Computed values

Within r2SCAN+rVV10, Cs3In2P3 [#11] is found to have a theoretical smallest direct band-gap energy E_g,dir of 1.38 eV.
CoNi2Ti [#139] was studied in r²SCAN, where its mean imaginary part of the interband dielectric function from 800 to 2500 nm equals 27.
Within r²SCAN, KNO3 phase IV [Pnma] is found to have a bulk modulus K of 22 GPa.
Au6Ge2Sr [#123] was studied in r²SCAN, where its electronic density of states N(E_F) with SO coupling equals 0.28 per eV per atom.
Within r²SCAN, BaIn2MgSn [#44] is found to have a mean net atomic charge of Ba from Bader analysis of 1.25 e, a mean net atomic charge of Mg from Bader analysis of 1.39 e, a mean net atomic charge of In from Bader analysis of -0.66 e and a mean net atomic charge of Sn from Bader analysis of -1.31 e.
AsTe2Ti2 [#166] was studied in r2SCAN+rVV10, where its magnitude of the As quadrupole coupling constant equals 3.61 MHz, its highest NQR transition frequency for As equals 1.80 MHz, its electric field gradient V_zz at Te equals -10.3 ×10²¹ V/m² and its quadrupole asymmetry parameter for tellurium equals 0.00.
OSZn2 [#122] was studied in r²SCAN, where its m_e* (∥ ab) equals 0.20 mₑ and its effective mass of electrons along the crystallographic c axis equals 0.19 mₑ.
Au2Y3Zn [#123] was studied in r²SCAN, where its bulk modulus K equals 83 GPa.
C16H18CuO10 [P-1] was studied in r2SCAN+rVV10, where its O 2p PDOS per atom integrated over occupied states equals 4.8 and its barycentre of the filled part of the O 2p band referenced to the valence band edge E_v equals -4.07 eV.
Within r2SCAN+U, CsCdPuCl6 [Imma] is found to have a site-projected magnetic moment of Pu of 4.72 μB.
Pt2Sn3Sr3 [#63] was studied in r²SCAN, where its cell volume per atom equals 27 Å³ per atom.
Within r2SCAN+rVV10, Bi5FO7 [#12] is found to have a Bi 6s PDOS per atom integrated over occupied states of 1.7, a barycentre of the filled part of the Bi 6s band referenced to the valence band edge E_v of -8.35 eV, a Bi 6p PDOS per atom integrated over occupied states of 1.4, a barycentre of the filled part of the Bi 6p band referenced to the valence band edge E_v of -3.53 eV, an O 2p PDOS per atom integrated over occupied states of 5.0 and a barycentre of the filled part of the O 2p band referenced to the valence band edge E_v of -2.59 eV.
Within r2SCAN+rVV10, Ba2Bi [#129] is found to have an energy above the hull (EAH) of 25 meV atom⁻¹, an atomisation energy per atom of 3.34 eV/atom, a ρ of 6.06 g cm⁻³ and a ΔE_f with SOC of -0.987 eV/atom.
Within r2SCAN+U, K3NpF6 [P21/c] is found to have a mean Bader basin volume V_Bader of K of 20.2 Å3, a mean Bader basin volume V_Bader of Np of 19.9 Å3 and a mean Bader basin volume V_Bader of F of 18.8 Å3.
Within r²SCAN, Al7Si5U4 [#139] is found to have a mean net atomic charge of U from Bader analysis of 0.88 e, a mean net atomic charge of Al from Bader analysis of 0.15 e and a mean net atomic charge of Si from Bader analysis of -0.91 e.
Within r²SCAN, Co7Ge6La4 [#229] is found to have a magnetic moment per atom of 0.1 μB per atom.